a free-standing (11-20) film of 8 cation layers cut from hexagonal (P-3m1) La2O3, indexed on a 3.9 × 3.9 × 6.1 Å cell, with 4 H2O taken up on each face per 41 Å² cell by r2SCAN+rVV10 (remark: not checked against measurements; some molecules are loosely bound and turn easily; sensitive to the arrangement of H) → interlayer spacing between cation layers 7 and 8 (numbered from the surface with the higher vacuum level) 2.038 Å